Calculated properties

| crystal | case | theory | remark | result |
|---|---|---|---|---|
| bare (10-10) face of GaN | Al atom (bonded to 3 C, and to N of the surface) of intact adsorbed AlEt3, adsorbed at an areal density of 1.01/nm² | PBEsol ΔSCF on r2SCAN+rVV10 geometries | its lab check passed, but had no case like this; its calibration, in a metal, may not carry over; at best metastable, as a reacted form is lower | EB(Al 2p3/2) (adsorbate-free surface E_vac = 0, calibrated to one experimental line) 77.93 eV |
| bare (10-10) face of AlN | surface Al atom (bonded to 3 N, and to N of the adsorbate; 0.1 Å above the adsorbate-free surface's top heavy atom; Al-N 1.81 to 1.93 Å, Al-adsorbate N 1.93 Å) beside reacted Sn(NMe2)4 (split into C4H12N2Sn (on Al and N), C2H6N (on Al and N) and C2H6N (on Al)), adsorbed at an areal density of 0.59/nm² | r2SCAN ΔSCF on r2SCAN+rVV10 geometries | its lab check passed, but had no case like this; its calibration, in a metal, may not carry over; other products may be lower | EB(Al 2p3/2) (adsorbate-free surface E_vac = 0, calibrated to one experimental line) 77.26 eV |
| hydroxylated α-quartz SiO2(10-10) with 7.6 vicinal silanol groups per nm² | Al atom (bonded to 2 C and Cl, and to O of the surface) of intact adsorbed AlMe2Cl, adsorbed at an areal density of 0.76/nm² | HSE06 ΔSCF on r2SCAN+rVV10 geometries | its lab check passed, but had no case like this; its calibration, in a metal, may not carry over | EB(Al 2p3/2) (adsorbate-free surface E_vac = 0, calibrated to one experimental line) 79.00 eV |
| bare anatase TiO2(101) | Al atom (bonded to 3 Cl, and to O of the surface) of intact adsorbed AlCl3, coverage 0.86 per nm² | r2SCAN ΔSCF on r2SCAN+rVV10 geometries | its lab check passed, but had no case like this; its calibration, in a metal, may not carry over | EB(Al 2p3/2) (adsorbate-free surface E_vac = 0, calibrated to one experimental line) 80.18 eV |
| bare NiAl(110) | surface Al atom (bonded to 6 Ni and 3 Al, and to Cl and W of the adsorbate; 0.1 Å above the adsorbate-free surface's top heavy atom) beside intact adsorbed WCl6, coverage 1.08 per nm² | RPBE ΔSCF on r2SCAN+rVV10 geometries | its lab check passed, but had no case like this; partly dissociated, with a bond stretched by over 18%; may be in another magnetic state; its calibration, in a metal, may not carry over; at best metastable, as a reacted form is lower | Al 2p3/2 binding energy (referenced to the Fermi level, calibrated to one measured line) 72.85 eV |
| bare α-Al2O3 (0001) substrate | surface Al atom (bonded to 3 O, and to N of the adsorbate; 0.4 Å above the adsorbate-free surface's top heavy atom; one of 3 alike) beside intact adsorbed Al(NMe2)3, adsorbed at an areal density of 0.73/nm² | r2SCAN ΔSCF on r2SCAN+rVV10 geometries | its lab check passed, but had no case like this; partly dissociated, with a bond stretched by over 18%; its calibration, in a metal, may not carry over | EB(Al 2p3/2) (adsorbate-free surface E_vac = 0, calibrated to one experimental line) 78.36 eV |
| adsorbate-free Al (111) facet | surface Al atom (bonded to 6 Al, and to Cl and W of the adsorbate; 0.4 Å above the adsorbate-free surface's top heavy atom; one of 2 alike) beside intact adsorbed WCl5, adsorbed at an areal density of 0.91/nm² | RPBE ΔSCF on r2SCAN+rVV10 geometries | its lab check passed, but had no case like this; may be in another magnetic state | Al 2p3/2 binding energy (referenced to the Fermi level, calibrated to one measured line) 72.77 eV; Al 2p3/2 binding energy shift relative to the substrate peak 0.13 eV |
| bare (110) face of RuAl | surface Al atom (bonded to 6 Ru and 3 Al, and to 2 C of the adsorbate; 0.2 Å below the adsorbate-free surface's top heavy atom) beside intact adsorbed RuCp2, adsorbed at an areal density of 1.00/nm² | PBEsol ΔSCF on r2SCAN+rVV10 geometries | its lab check passed, but had no case like this; partly dissociated, with a bond stretched by over 18%; its calibration, in a metal, may not carry over; at best metastable, as a reacted form is lower | Al 2p3/2 binding energy (referenced to the Fermi level, calibrated to one measured line) 72.03 eV |
| bare (100) face of TiN | Al atom (in CH3AlCl; bonded to C and Cl, and to N and Ti of the surface) of the adsorbed product of the step AlMe2Cl → AlMeCl* + Me*, adsorbed at an areal density of 0.86/nm² | r2SCAN ΔSCF on r2SCAN+rVV10 geometries | its lab check passed, but had no case like this; the program warned about the relaxation's electronic state; its calibration, in a metal, may not carry over; the product may have lower forms | Al 2p3/2 binding energy (referenced to the Fermi level, calibrated to one measured line) 72.98 eV |
| Ge(100)(2×1) with 0.5 ML OH and 0.5 ML H paired on each dimer, with OH confined to one side of the row | Al atom (in C4H10AlO; bonded to O and C, and to 2 O of the surface) of the adsorbed product of the step O-H* + AlMe2(OiPr) → O-AlMe(OiPr)* + CH4, adsorbed at an areal density of 0.78/nm² | HSE06 ΔSCF on r2SCAN+rVV10 geometries | its lab check passed, but had no case like this; its calibration, in a metal, may not carry over; the product may have lower forms | EB(Al 2p3/2) (adsorbate-free surface E_vac = 0, calibrated to one experimental line) 77.78 eV |